Calculated properties

Within LDA, the (101) surface plane of tetragonal MnFe in P4/mmm (5.9 Å film) (remark: doubtful: it includes the strain energy of another functional's geometry) is found to have a surface energy γ of 3.37 J/m2.

Within PBE, the (11-20) surface of InGaNSb in P3m1 (5.8 Å film) (remark: doubtful: it includes the strain energy of another functional's geometry) is found to have a surface energy γ of 0.32 J/m2.

Within PBEsol, the (100) surface of Ag2InAlSe4 in I-4 (9.0 Å film) is found to have a surface energy γ of 0.61 J/m2.

Within PET-OMat-S (machine-learned potential), the (100) surface plane of rutile GeO$_2$ (8.8 Å film) is found to have a surface energy γ of 0.84 J/m2.